1. GdYSe2F2 (P4mm): r²SCAN shortest Y–F distance 2.47 Å, shortest Gd–F distance 2.49 Å, shortest Gd–Se distance 2.93 Å, shortest Y–Se distance 2.93 Å